Crystal	System	Method	Remark	Result
bare NiSi (010) substrate (Pnma axes, b < a, c)	surface Si atom (bonded to 4 Ni and Si, and to C of the adsorbate; 0.2 Å above the adsorbate-free surface's top heavy atom; one of 2 alike) beside reacted AlMe3 (split into C2H6Al (on Ni and Si) and CH3 (on Si)), adsorbed at an areal density of 0.89/nm²	r2SCAN ΔSCF on r2SCAN+rVV10 geometries	its lab check passed, but had no case like this; the thin slab distorts; the surface is metastable, as it has a lower form; other products may be lower	Si 2p3/2 XPS peak position on a Fermi-referenced binding-energy scale calibrated with one measured line 99.24 eV; Si 2p3/2 core-level shift with respect to the substrate line -0.32 eV; initial-state term of ΔEB(Si 2p3/2) relative to the substrate line -0.43 eV; final-state contribution to the Si 2p3/2 core-level shift relative to the substrate peak 0.11 eV
silicon (100) surface (2×1) whose dimers each carry one hydrogen atom and one OH group, with all the groups on the same side of the row	surface Si atom (bonded to O and Si, and to F and Cl of the adsorbate; 0.6 Å above the adsorbate-free surface's top heavy atom) beside reacted ClF3 (split into Cl (on Si) and 3 × F (on Si)), adsorbed at an areal density of 0.85/nm²	HSE06 ΔSCF on r2SCAN+rVV10 geometries	other products may be lower	binding energy Eb of the silicon 2p3/2 level with respect to the vacuum level of the surface without adsorbates (calibrated to one measured line) 106.92 eV; Si 2p3/2 core-level shift with respect to the substrate line 3.23 eV
α-cristobalite SiO2(101) with 2.4 OSiMe3 and 2.4 OH per nm²	surface Si atom (bonded to O and 2 C, and to O of the adsorbate; 1.3 Å below the adsorbate-free surface's top heavy atom) beside reacted acetone (turned into C4H9O (with CH3 from the slab, on Si)), coverage 0.61 per nm²	HSE06 ΔSCF on r2SCAN+rVV10 geometries	its lab check passed, but had no case like this; one of several forms of this termination; other products may be lower	binding energy Eb of the silicon 2p3/2 level with respect to the vacuum level of the surface without adsorbates (calibrated to one measured line) 106.09 eV; Si 2p3/2 core-level shift with respect to the substrate line -1.78 eV
amorphous Si3N4 (NH2: 4.3 nm⁻², NH: 4.3 nm⁻²)	surface Si atom (bonded to 3 N, and to N of the adsorbate; 1.4 Å below the adsorbate-free surface's top heavy atom) beside intact adsorbed BuNH2, adsorbed at an areal density of 0.86/nm²	PBEsol ΔSCF on r2SCAN+rVV10 geometries	its lab check passed, but had no case like this; one small patch, and a learned potential made the glass; the surface is metastable, as it has a lower form; a bond of the surface opens	binding energy Eb of the silicon 2p3/2 level with respect to the vacuum level of the surface without adsorbates (calibrated to one measured line) 106.17 eV; Si 2p3/2 core-level shift with respect to the substrate line 1.06 eV